Calculations on a LiNiCdIn(110) slab (F-43m, No. 216) (slab thickness = 6.8 Å) with PW91 yield a density of states within about 0.2 eV of the Fermi level of 0.508 states/eV per atom.
With PBE+rVV10L, we obtain for an ultrathin sheet of Zn2PBr (R3m, No. 160) (3 layers thick) a work function of 4.14 eV.
Calculations on an ordered CoGe0.5Si0.5(100) slab (P2_1, No. 4) (slab thickness = 9.1 Å) with rev-vdW-DF2 (remark: doubtful: it includes the strain energy of another functional's geometry) yield a surface energy of 1.74 J/m2.
Calculations on an ultrathin sheet of massicot (lead monoxide) (1L) with HSEsol yield a calculated band gap of 3.65 eV. Experimentally, bulk PbO (β-PbO massicot, orthorhombic, Pbcm) has a band gap of 2.7 eV.